| formula | symmetry | functional | remark | difference between the lowest direct and fundamental band gaps (E$_{dir}$ − E$_g$) in DD-r2SCANH [eV] |
|---|---|---|---|---|
| tetragonal Cd$_2$GeSe$_4$ | I$\bar{4}$ | DD-r2SCANH with spin-orbit coupling | - | 0.00 |
| monoclinic GeF$_3$ | P2$_1$/c | DD-r2SCANH with spin-orbit coupling | - | 0.00 |
| orthorhombic ZrSnO$_4$ | Pnc2 | DD-r2SCANH with spin-orbit coupling | - | 0.02 |
| orthorhombic Rb$_2$CuTaS$_4$ | Fddd | DD-r2SCANH with spin-orbit coupling | - | 0.33 |
| KBr3 | Pbcn | DD-r2SCANH with spin-orbit coupling | - | 0.12 |
| orthorhombic K$_3$TlF$_4$ | Fmm2 | DD-r2SCANH with spin-orbit coupling | - | 0.02 |
| tetragonal Na$_2$CdGeS$_4$ | I$\bar{4}$ | DD-r2SCANH with spin-orbit coupling | - | 0.00 |
| rhombohedral BaSrNH | R$\bar{3}$m | DD-r2SCANH with spin-orbit coupling | - | 0.00 |
| orthorhombic Sr$_2$BiTaO$_6$ | Cmc2$_1$ | DD-r2SCANH with spin-orbit coupling | - | 0.02 |
| Ra2TiO4 | Cmcm | DD-r2SCANH with spin-orbit coupling | - | 0.05 |
| orthorhombic TlAgTeO$_3$ | Iba2 | DD-r2SCANH with spin-orbit coupling | - | 0.03 |
| orthorhombic barium yttrium oxide (BaY$_2$O$_4$) | Pnma | DD-r2SCANH with spin-orbit coupling | - | 0.00 |
| tetragonal CsPb$_2$Nb$_3$O$_{10}$ | P4/mmm | DD-r2SCANH with spin-orbit coupling | - | 0.95 |
| Sc2WO6 | Pbcn | DD-r2SCANH with spin-orbit coupling | - | 0.00 |
| ScAlO3 | P63/mmc | DD-r2SCANH | - | 0.40 |
| Li2BaGeO4 | I-42m | DD-r2SCANH with spin-orbit coupling | - | 0.00 |
| rhombohedral Na$_3$BP$_2$ | R$\bar{3}$c | DD-r2SCANH | - | 0.24 |
| K2UO4 | I4/mmm | DD-r2SCANH with spin-orbit coupling | - | 0.47 |
| tetragonal RbZn$_2$AsTe | I4mm | DD-r2SCANH with spin-orbit coupling | - | 0.05 |
| monoclinic molybdenum trioxide (MoO$_3$) | Pc | DD-r2SCANH with spin-orbit coupling | - | 0.09 |
| Ba3SnSi2O9 | C2/c | DD-r2SCANH with spin-orbit coupling | - | 0.04 |
| orthorhombic K$_2$SiSb$_2$ | Ibam | DD-r2SCANH with spin-orbit coupling | - | 0.00 |
| monoclinic MgGa$_2$Ge$_2$O$_8$ | P2$_1$/c | DD-r2SCANH with spin-orbit coupling | - | 0.04 |
| monoclinic GaSbO$_3$ | Pc | DD-r2SCANH with spin-orbit coupling | - | 0.00 |
| orthorhombic lithium metasilicate (Li$_2$SiO$_3$) | Cmc2$_1$ | DD-r2SCANH | - | 0.35 |
| orthorhombic Li$_5$PSe$_4$Cl$_2$ | Amm2 | DD-r2SCANH with spin-orbit coupling | - | 0.11 |
| CaSbS2Br | Pnma | DD-r2SCANH with spin-orbit coupling | - | 0.02 |
| tetragonal calcium magnesium silicide (CaMgSi) | P4/nmm | DD-r2SCANH | - | 0.03 |
| tetragonal LiSrN | P4$_2$/mmc | DD-r2SCANH with spin-orbit coupling | - | 0.61 |
| rhombohedral GaRh$_3$O$_6$ | R3 | DD-r2SCANH with spin-orbit coupling | - | 0.16 |
| monoclinic Pb$_2$HgO$_2$I$_2$ | C2/m | DD-r2SCANH with spin-orbit coupling | - | 0.28 |
| monoclinic barium samarium tantalate (Ba$_2$SmTaO$_6$) | C2/m | DD-r2SCANH | 4f levels left out | 0.07 |